DFT results

Calculations on the gas-phase dissociation SnH2(py) → SnH(py) + H (py: pyridine) with ωB97M-V//ωB97X-D3(BJ) (remark: not checked against measurements) yield a bond dissociation energy at 0 K of 2.74 eV.
Calculations on a Zn atom (bonded to 4 O; 1.93 Å from the defect) at an O vacancy (charge 0; the missing O was bonded to 2 Ga and 1 Zn; nearest metals Ga at 1.5 Å, Ga at 1.6 Å, Zn at 1.9 Å, Zn at 3.1 Å and Ga at 3.7 Å) in amorphous InGaZnO4 of low density (5.24 g/cm³) with LAK on r2SCAN geometries (remark: such values missed their lab check; a learned potential made the glass) yield a quadrupole coupling C_Q of ⁶⁷Zn of -20.6 MHz.
With r2SCAN+rVV10, we obtain for the reaction O-H* + AlMe2(OiPr) → O-AlMe(OiPr)* + CH4 (first ligand exchange) on OH-terminated α-cristobalite SiO2(101), 4.9 single SiOH/nm² (surface cell area 1.63 nm²) a Bader charge of the reacting H atom at the transition state of 0.55 e, a Bader charge of the reacting Al atom at the transition state of 2.48 e and a Bader charge of the reacting C atom at the transition state of -0.69 e.
With transition-state theory on rev-vdW-DF2//r2SCAN+rVV10, we obtain for the reaction SiH4 → SiH3* + H* (dissociative adsorption) on bare TiN(100) (1.16 nm² cell) (remark: r2SCAN+rVV10 missed its lab check on barriers; its electronic state is in doubt) a log10 of the rate of crossing the barrier in s⁻¹ (from the gas at 1 Torr, per free site, 100 °C) of -1.8, a log10 of the rate of crossing the barrier in s⁻¹ (from the gas at 1 Torr, per free site, 200 °C) of -0.8, a log10 of the rate of crossing the barrier in s⁻¹ (from the gas at 1 Torr, per free site, 300 °C) of -0.1, a log10 of the rate of crossing the barrier in s⁻¹ (from the gas at 1 Torr, per free site, 400 °C) of 0.4, a log10 of the rate constant of crossing the barrier in s⁻¹ (from the adsorbed state, 100 °C) of 4.6 and a log10 of the rate constant of crossing the barrier in s⁻¹ (from the adsorbed state, 200 °C) of 6.4.
Calculations on the ligand transfer O* + SOCl2 → O-SOCl* + Cl*, which hands Cl to a top Zr atom (originally bonded to 6 O) on clean monoclinic ZrO2(-111) surface (surface unit cell of 1.33 nm²) with HSE06-D3(BJ)//r2SCAN+rVV10 (remark: not checked against measurements; the ligand ends on another atom) yield an activation barrier (from the adsorbed state) of 0.08 eV, a transition-state energy (relative to the separated reactants) of -1.23 eV, a reverse barrier of 2.13 eV and an overall barrier (largest rise from any state to a later one) of 0.08 eV.
With r2SCAN-D4//ωB97X-D3(BJ), we obtain for the gas-phase dissociative electron attachment e⁻ + LaCl2(SMe) → LaCl(SMe)⁻ + Cl (remark: not checked against measurements) a thermochemical threshold energy at 0 K of 4.28 eV.
Calculations on an O atom (bonded to 4 Al at 1.77 to 2.28 Å; 4.8 Å into the amorphous Al2O3 from the interface) in a stack of Al2O3 on the In-terminated InP(001) surface with HSE06 ΔSCF (remark: atoms' shifts narrowly missed their lab check; one small model of the interface) yield a core-level O 1s binding-energy shift (relative to the mean line inside the amorphous Al2O3) of -0.36 eV.
Calculations on the reaction Si(CH3)2(N(C(CH3)(NCH3))(CH3))* → Me-amd* + Si(CH3)2* on Cu(111) (Me-amd: N,N'-dimethylacetamidinate) with RPBE//rev-vdW-DF2 yield an activation barrier from the adsorbed reactant of 0.65 eV.